{"formula": "Al2LaPt2", "sg": "I4/mmm", "xc": "MACE-MPA-0 (machine-learned potential)", "frequency of the lowest Γ-point optical mode (negative values denote imaginary frequencies) [cm^-1]": 67.51}
{"formula": "β-HgS", "sg": "F-43m", "case": "+3% biaxial strain in the (001) plane, other dimensions held", "xc": "DFT (PBEsol)", "frequency of the lowest Γ-point optical mode (negative values denote imaginary frequencies) [cm^-1]": 139.4}
{"formula": "CMg2Rh6", "sg": "Fm-3m", "xc": "DFT (PBEsol)", "frequency of the lowest Γ-point optical mode (negative values denote imaginary frequencies) [cm^-1]": 105.9, "electron-phonon interaction constant lambda": 0.245, "electronic mean free path at room temperature [nm]": 7.757}
{"formula": "PtSr2Zn", "sg": "R3m", "xc": "DFT (r2SCAN)", "frequency of the lowest Γ-point optical mode (negative values denote imaginary frequencies) [cm^-1]": 74.47}
{"formula": "AuTi2", "sg": "I4/mmm", "xc": "PET-OMat-S (machine-learned potential)", "frequency of the lowest Γ-point optical mode (negative values denote imaginary frequencies) [cm^-1]": 118.8}
{"formula": "CoGa4Ge4Ni3", "sg": "I-42m", "case": "uniaxial strain ∥ [110]: -3.6%, transverse dimensions constant", "xc": "PET-OMat-S (machine-learned potential)", "frequency of the lowest Γ-point optical mode (negative values denote imaginary frequencies) [cm^-1]": 81.61}
{"formula": "Mo2S2SeTe", "sg": "Cm", "case": "(100) biaxial strain, ε = +2%", "xc": "r2SCAN+D3(BJ)", "frequency of the lowest Γ-point optical mode (negative values denote imaginary frequencies) [cm^-1]": 105.8}
{"formula": "alpha-carbon monoxide", "sg": "P213", "case": "at 0.5 GPa", "xc": "HSE06+D3", "remark": "doubtful: two programs disagree under rVV10", "frequency of the lowest Γ-point optical mode (negative values denote imaginary frequencies) [cm^-1]": 33.32}